DFT (PBEsol) gives CoCuLuP2 (I-4m2, #119) an E_form of -0.8 eV atom⁻¹.

hybrid DFT (HSE06) predicts that BaSrSnO4 (Cmcm) has an E_form of -2.5 eV atom⁻¹.

MACE-MPA-0 (machine-learned potential) predicts that ordered Sn0.375Ge0.625Te (Cm, #8) (remark: doubtful: it includes the strain energy of another functional's geometry) has an E_form of -0.1 eV atom⁻¹.

MACE-MPA-0 (machine-learned potential) gives Al8C2S7O (Cm) an E_form of -0.9 eV atom⁻¹.

DFT (r2SCAN) gives Ni3Cu4Mo (Pmm2, #25) an E_form of 0.2 eV atom⁻¹.

hybrid DFT (HSE06) predicts that In6Co4Ca (I-42m, #121) (remark: doubtful: it includes the strain energy of another functional's geometry) has an E_form of -0.1 eV atom⁻¹.

rVV10 predicts that a sheet of PtTa2S4Se2 (C2/m) (1 layer) has an E_form of -0.8 eV atom⁻¹.

DFT (PBEsol) predicts that FeYSi (P4/nmm, #129) has an E_form of -0.7 eV atom⁻¹.